Calculated properties

Task: estimate the r2SCAN with HSE06 band edges result for a Bi dopant on a Be site (BiBe) in bromellite (BeO) (using elemental reference phases for the atomic chemical potentials) (remark: not converged with the cell's size; not checked against measurements).
Answer: defect formation energy with EF halfway between the VBM and CBM 11.39 eV and equilibrium charge state for a mid-gap Fermi level 1 e